Computed values

the second intermediate in the aqueous cleavage of the Ge-N bond of Ge(OH)3-NHGeH3 (a cluster model of germanium oxynitride) by H2O2 (keeping its O-O bond), 3 further explicit waters, etchant at 1 mol/L, associative path; at this point: adduct
functional: ωB97M-V/SMD//B3LYP-D4
Ge-N Wiberg bond order (bond to the leaving group): 0.49
intrinsic atomic orbital charge on the central Ge: 1.64 e
intrinsic atomic orbital charge on the leaving N: -0.85 e